Computed values

amorphous form of InGaZnO₄, O atom (bonded to 1 In, 1 Ga and 3 Zn; 3.32 Å from the defect) at an O vacancy holding one H (charge -1; as H on metal; the missing O was bonded to 1 Ga and 3 Zn; nearest metals Zn at 1.8 Å, Zn at 1.9 Å, Zn at 2.0 Å, Ga at 3.0 Å and In at 3.3 Å) by r²SCAN (remark: not checked against measurements; a learned potential made the glass; it may ionize in a larger cell; metals trap two of the electrons, and in HSE06 such forms are almost never as stable as charge +1; without the cell's charged background, about 0.2 eV higher per unit of positive charge; with the core hole its sign may differ) => initial-state O 1s core-level binding energy shift relative to the O average in the defect-free film -0.20 eV, change in the atom's initial-state O 1s binding energy on introducing the defect -0.42 eV